Within HISS, V_Ga near the HfO2/GaN(0001) interface (depth 6.1 Å in GaN, interface 1 = Ga-polar (0001) GaN meeting HfO2, 4 N nearest neighbours) (remark: one site in one model; the same calculation in HSE06 missed its lab check) is found to have an effective U for charge state -1 of 0.42 eV.
molecular O2 at an interstitial site in a-Ga-Zn-O (Ga:Zn atomic ratio 5:1) (at the edge of a void, where it stays an S = 1 O2 molecule at net charge 0, neither O attached to a metal atom) was studied in HISS (remark: a learned potential made the glass; not checked against measurements, and a related check on crystals missed; one site in one model), where its effective two-electron correlation energy (U_eff) equals 0.65 eV.
Within r²SCAN, interstitial H near the interface of SiO2 on Si(111) (0.8 Å into the amorphous SiO2 from interface 2, bonded to 1 O at charge +1, bonded to 1 Si at charge -1) (remark: one site in one model; its rebonding leaves an atom further out short of a bond; the same calculation in HSE06 missed its lab check) is found to have an effective U for charge state 0 of 0.15 eV.
an Al vacancy near the interface of a SiO2 layer on the polar faces of Al0.25Ga0.75N (3.9 Å into the Al0.25Ga0.75N from interface 2 (N-face (000-1) Al0.25Ga0.75N against SiO2), site bonded to 4 N) was studied in HISS (remark: one site in one model; the defect moves or rebonds away from this site; not converged with the cell's size; the same calculation in HSE06 missed its lab check), where its effective U for charge state +3 equals 1.10 eV.
Within HSE, near-interface N vacancy in SiO2/GaN(1-100) (depth 6.2 Å in GaN from interface 1, 4 Ga nearest neighbours) (remark: one site in one model; this method missed its lab check) is found to have an effective U for charge state +2 of -0.06 eV, an effective U for charge state +1 of 2.53 eV and an effective U for charge state 0 of 0.15 eV.
interstitial O near the a-HfO2/a-InGaZn4O7 interface (2.4 Å from interface 1 in a-HfO2, coordinated by 3 Hf and 1 O in the +2 charge state and by 4 Hf in the -2 charge state) was studied in HISS (remark: one site in one model; includes a wider rearrangement of the stack; the defect moves or rebonds away from this site; not converged with the cell's size; its depth differs with its charge; the same calculation in HSE06 missed its lab check), where its effective U for charge state 0 equals 2.82 eV.
Within HSE06 (relaxed in HSE06), O_i in a-In-Ga-Zn-O (In:Ga:Zn = 3:1:1) (site hosting a peroxo group at defect charge 0, one O having Zn and In neighbors at 1.99 and 2.18 Å respectively, its partner three In at 2.15, 2.24 and 2.64 Å) (remark: a learned potential made the glass; not checked against measurements, and a related check on crystals missed; one site in one model; includes a lasting rearrangement of the glass) is found to have an effective two-electron correlation energy (U_eff) of -1.05 eV.
interstitial O near the interface of amorphous Al2O3 on bixbyite In2O3(001) (2.7 Å into the amorphous Al2O3 from interface 2, bonded to 1 Al + 1 In + 1 O at charge +2, bonded to 2 Al + 2 In at charge -2) was studied in r²SCAN (remark: one site in one model; includes a wider rearrangement of the stack; the defect moves or rebonds away from this site; not converged with the cell's size; its depth differs with its charge; the same calculation in HSE06 missed its lab check), where its effective U for charge state -1 equals 0.37 eV.
Within HSE, N on O's site near the interface of amorphous SiO2 on amorphous InGaZnO4 (5.5 Å into the amorphous SiO2 from interface 1, at a site bonded to 2 Si) (remark: one site in one model; this method missed its lab check) is found to have an effective U for charge state 0 of 1.73 eV.
an O vacancy close to the o-HfO2(100)/a-Al2O3 heterointerface (0.8 Å into orthorhombic HfO2 from interface 1, site bonded to 1 Al + 2 Hf) was studied in TASK (remark: one site in one model; the same calculation in HSE06 missed its lab check), where its effective U for charge state +1 equals 0.22 eV, its effective U for charge state 0 equals 0.91 eV and its effective U for charge state -1 equals 0.00 eV.
Ti on Si's site near the interface of SiO2 on the polar faces of 4H-SiC (1.3 Å into the 4H-SiC from interface 2, the C face, (000-1), of 4H-SiC against SiO2, at a site bonded to 4 C) was studied in TASK (remark: one site in one model; includes a wider rearrangement of the stack), where its effective U for charge state +1 equals 1.06 eV.
extra Si atom at an interstitial site near the SiO2/Si3N4 interface (position 6.6 Å into a-Si3N4 from interface 2, 4 N nearest neighbours at charge +4, 1 H + 2 N + 1 Si nearest neighbours at charge -2) was studied in HISS (remark: one site in one model; includes a wider rearrangement of the stack; its rebonding leaves an atom further out short of a bond; the defect moves or rebonds away from this site; not converged with the cell's size; its depth differs with its charge; the same calculation in HSE06 missed its lab check), where its effective U for charge state 0 equals 1.77 eV.
Within HSE, In on Hf's site near the interface of amorphous HfO2 on amorphous InGa3Zn2O8 (2.2 Å into the amorphous HfO2 from interface 2, at a site bonded to 6 O) (remark: one site in one model; involves a charge at which the stack's own anions bond to each other; this method missed its lab check) is found to have an effective U for charge state 0 of -0.43 eV.
Within r²SCAN, near-interface N_O in an a-Al2O3/a-InGa3Zn2O8 stack (d = 0.2 Å from interface 1 into a-InGa3Zn2O8, first shell 1 Al / 1 Ga / 1 Zn) (remark: one site in one model; a nearby site is lower; a lower state of another sort isn't counted; includes a wider rearrangement of the stack; not converged with the cell's size; an unsure charge correction; its depth differs with its charge; the same calculation in HSE06 missed its lab check) is found to have an effective U for charge state +4 of 0.67 eV.
interstitial O near the interface of amorphous Al2O3 on monolayer MoS2 (0.2 Å into the monolayer MoS2 from interface 1, bonded to 1 S at charge 0, bonded to 1 Al + 1 S at charge -2) was studied in r²SCAN+rVV10 (remark: one site in one model; includes a wider rearrangement of the stack; not converged with the cell's size; the same calculation in HSE06 missed its lab check), where its effective U for charge state -1 equals -0.01 eV.
near-interface As vacancy in Al2O3/In0.5Ga0.5As(110) (In0.5Ga0.5As side of interface 1 (upper (110) face, against Al2O3), 7.1 Å deep, coordinated by 2 Ga + 2 In) was studied in TASK (remark: one site in one model; the same calculation in HSE06 missed its lab check), where its effective U for charge state 0 equals -0.31 eV.
interstitial Ga near the interface of amorphous Al2O3 on amorphous InGaZn4O7 (0.2 Å into the amorphous Al2O3 from interface 1, bonded to 4 O at charge +3, bonded to 3 O + 2 Zn at charge +1) was studied in r²SCAN (remark: one site in one model; includes a wider rearrangement of the stack; the defect moves or rebonds away from this site; not converged with the cell's size; its depth differs with its charge; the same calculation in HSE06 missed its lab check), where its effective U for charge state +2 equals -1.16 eV.
near-interface O vacancy in Al2SiO5/GaN(0001) (interface 2: N-polar GaN (000-1) vs. amorphous Al2SiO5, site 3.7 Å inside the Al2SiO5, bonded to 1 Al + 1 Si) was studied in HISS (remark: one site in one model; includes a wider rearrangement of the stack; not converged with the cell's size; a lower structure may be missing; the same calculation in HSE06 missed its lab check), where its effective U for charge state +1 equals -0.65 eV.
interstitial O near the a-Al2O3/a-In3GaZn2O8 interface (within amorphous Al2O3, 1.3 Å off interface 1, attached to 2 O in charge state q = +2, to 3 Al in charge state q = -2) was studied in TASK (remark: one site in one model; includes a wider rearrangement of the stack; not converged with the cell's size; its depth differs with its charge; the same calculation in HSE06 missed its lab check), where its effective U for charge state +1 equals 1.31 eV.
Within HISS, an In vacancy near the In-terminated InAs(001)/HfO2 interface (6.7 Å into the InAs from interface 2, the lower cation-terminated (001) face of InAs against HfO2, at a site bonded to 4 As) (remark: one site in one model; a broken-symmetry spin state; the same calculation in HSE06 missed its lab check) is found to have an effective U for charge state -2 of 0.39 eV.
Within r²SCAN, interstitial H near the Ge(001)/HfO2 interface (depth 3.9 Å in Ge at interface 1 (top (001) Ge face against HfO2), bonded to 1 Ge in charge state +1 and to 1 Ge in charge state -1) (remark: one site in one model; includes a wider rearrangement of the stack; not converged with the cell's size; its depth differs with its charge; the same calculation in HSE06 missed its lab check) is found to have an effective U for charge state 0 of -2.47 eV.
an O vacancy near the HfO2/In-terminated InP(001) interface (2.1 Å into the amorphous HfO2 from interface 1, the upper cation-terminated (001) face of InP against HfO2, at a site bonded to 3 Hf) was studied in HSE (remark: one site in one model; includes a wider rearrangement of the stack; the carrier is trapped on other atoms nearby; not converged with the cell's size; a lower structure may be missing; this method missed its lab check), where its effective U for charge state +1 equals -3.47 eV.